oxygen on Cu(111)
functional: HSE06
oxygen adsorption energy (θ = 1/4 ML): -1.17 eV
O adsorption energy (θ = 1/4 → 1/2 ML): 0.63 eV
differential Ead of O (θ from 1/2 to 1 ML): 1.57 eV
work function change at 1/4 ML: 1.3 eV